Calculated properties

Formula, Symmetry, Case, Theory, Energy of substitution [eV]
SrSc2O4, Cmcm, "Y substituting for Sr, 1 in 6", r2SCAN, -0.45
orthorhombic Cd2SnO4, -, "substitutional P on the O site (P(O)) (5-fold site), sublattice concentration 1/16", PBEsol, 4.65